Simulation summary

Crystal  Space group  System  Theory  Result  experimental value
ordered Cd0.5Zn0.5S  P3m1  +1% equibiaxial strain in (0001)  Stillinger-Weber (force field)  cell volume per atom 22.4 Å³ per atom  -
In2Al2NSb3  Pmm2  -  PET-OMat-S (machine-learned potential)  E_f 0.04 eV atom⁻¹  -
MgSnP2  I-42d  -  optB88-vdW  E_f -0.36 eV atom⁻¹  -
B1 PbTe  -  +0.75% strain applied along the [110] axis  DFT (r2SCAN)  computed band gap 1.03 eV  unstrained PbTe (rock-salt, Fm-3m): band gap 0.3 eV